Simulation summary

Crystal	Space group	Functional	Lowest optical phonon at the zone centre (negative if imaginary) [cm⁻¹]
CdGaInO$_{4}$	R3m	DFT-r2SCAN	66.43